First-principles data

At the r²SCAN level, wurtzite GaN doped with 25% Dy on the cation sites (zero stress, one Ga$_{36}$Dy$_{12}$N$_{48}$ special quasirandom structure (SQS), single-domain) (remark: the same calculation in r2SCAN+rVV10 missed its lab check) shows a piezoelectric constant d33 of 9.5 pm/V, a piezoelectric constant d31 of -4.3 pm/V, a piezoelectric constant d15 of -4.4 pm/V and a piezoelectric constant d33,f of a clamped film (along c) of 5.72 pm/V.

According to HSE06 ΔSCF on r²SCAN+rVV10 geometries, an O atom (in C2H6GaO; bonded to H and Ga; accepting an H bond from O) of the adsorbed product of the step O-GaEt2* + H2O → O-GaEt(OH)* + C2H6 (earlier: GaEt3 binds at O-H and loses Et as C2H6) on α-cristobalite SiO$_2$(101) surface with 4.9 single silanol groups per nm² (surface concentration Γ = 0.61 nm⁻²) (remark: its lab check passed, but had no case like this; the product may have lower forms) has a core-level O 1s binding energy (from the vacuum level of the adsorbate-free surface, calibrated to one measured line) of 537.61 eV and a core-level O 1s binding-energy shift (relative to the substrate's own line) of -0.34 eV.

At the LC-ωPBE level, a Si dangling bond backed by two O and one Si near the SiO$_2$/Si(111) interface (1.4 Å into the amorphous SiO2 from interface 1, total charge 0, reaction: Si• + H2 → Si-H + H) (remark: one path at one site in one model; the released atom ends up bonded, not free; an end point may not be fully relaxed; the same calculation in HSE06 missed its lab check) shows an energy of the initial state relative to the neutral dangling bond alone and H2 in the gas of 0.14 eV and a reaction energy from separated reactants to separated products of 0.61 eV.

At the r²SCAN level, the H-C pair ($\mathrm{H_{i}}$–$\mathrm{C_{S}}$) in 2H-tungsten(IV) sulfide (2H polytype, at the measured lattice, charge -1, atom: C with 1 H at 1.09 Å and 3 W at 2.11 Å, part of the defect) shows a Bader charge of C (ground state) of -0.96 e.

According to HSE06 (relaxed in HSE06), amorphous indium gallium zinc oxide (In:Ga:Zn = 1:3:6 in atomic ratio) with interstitial chlorine (vs. ½Cl$_2$, Fermi level set to the CB edge, relaxed site structure for q = -1: twofold-coordinated chloride, r(Cl–Zn) = 2.37 Å and 2.38 Å) (remark: a learned potential made the glass; not checked against measurements; one site in one model) has a formation energy (charge -1) of -1.33 eV.

At the r²SCAN level, C in the Σ11 (332) symmetric grain boundary with a [1-10] tilt axis in bcc Mo (interstitial solute, areal density 1.07 nm⁻²) shows a shortest C-Mo distance of 2.07 Å, a Bader charge of the C solute of -1.53 e and an expansion normal to the boundary, relative to the clean one of 0.04 Å.

At the PBE0-D3(BJ)/SMD//B3LYP-D4 with 12 explicit outer waters level, the stepwise complex formation equilibrium [AuCl$_3$(H$_2$O)] + Cl⁻ ⇌ [AuCl$_4$]⁻ + H$_2$O in aqueous medium (remark: the same calculation in ωB97M-V/SMD missed its lab check; the method's mean absolute error on like measurements is 2.2 log units) shows a log10 of the binding constant at 25 °C of 4.6.

According to r²SCAN ΔSCF on r²SCAN+rVV10 geometries, a surface Si atom (bonded to 3 Si, and to N of the adsorbate; 2.0 Å below the adsorbate-free surface's top heavy atom) beside intact adsorbed imidazole on Cl-terminated Si(100)-(2×1) (one Cl per dimer atom) (surface concentration Γ = 0.85 nm⁻²) (remark: a bond of the surface opens) has a core-level Si 2p3/2 binding energy (from the vacuum level of the adsorbate-free surface, calibrated to one measured line) of 105.94 eV, a core-level Si 2p3/2 binding-energy shift (relative to the substrate's own line) of 1.02 eV, an initial-state part of the Si 2p3/2 shift (relative to the substrate's own line) of 0.79 eV and a final-state (screening) part of the Si 2p3/2 shift (relative to the substrate's own line) of 0.23 eV.

According to rev-vdW-DF2 on r²SCAN+rVV10 geometries, the reaction P=O + HF → P(F)-OH of one molecule with one P=O bond in Si$_{28}$B$_6$P$_4$O$_{75}$ glass (a borophosphosilicate with Si, B and P in the atomic proportions 14:3:2) (one typical 1.45 Å bond, attacked P center with r_P–O = 1.45/1.54/1.57/1.60 Å, O of P=O coordinated by 1 P) (remark: not checked against measurements; the glass is a bond-switching model) has an energy of the molecule beside the bond before it reacts (relative to the free gas and the empty glass) of -0.10 eV.

At the ωB97M-V/SMD//B3LYP-D4 level, the first transition state in the aqueous cleavage of the Si-O bond of Si(OH)3-OSiH3 (a cluster model of SiO2) by H3PO4 with H3O⁺ (3 further explicit waters, etchant at 1 mol/L, its parts already together, associative path; at this point: Si-O forms and 2 H transfers) shows a Si-O Wiberg bond order (bond to the leaving group) of 0.70, an intrinsic atomic orbital charge on the central Si of 1.89 e, an intrinsic atomic orbital charge on the leaving O of -1.02 e and a Si-O Wiberg bond order (forming bond) of 0.27.

At the PBE0-D3(BJ)//ωB97X-D3(BJ) level, the gas-phase ion-pair formation e⁻ + BH(OMe) → BH⁻ + OCH3⁺ (rearranged) + e⁻ (remark: not checked against measurements) shows a thermochemical threshold energy at 0 K of 12.24 eV.

According to r²SCAN, oxygen vacancy with incorporated fluorine near the interface between amorphous Al$_2$O$_3$ and the amorphous InGaZnO$_4$ beneath it (2.5 Å deep in a-InGaZnO$_4$, measured from interface 2) (remark: one site in one model; a nearby site is lower; a lower state of another sort isn't counted; a lower structure may be missing; not checked against measurements) has a passivation reaction energy (negative if exothermic) exchanging atoms with F2 molecules (Fermi level at mid-gap of amorphous InGaZnO4) of -3.79 eV and a passivation reaction energy (negative if exothermic) from HF, releasing 1/2 H2 (Fermi level at mid-gap of amorphous InGaZnO4) of -0.97 eV.